- tetragonal CuIr2Ta in #139: PBEsol (remark: without LO-TO splitting) highest optical phonon frequency at Γ 205 cm^-1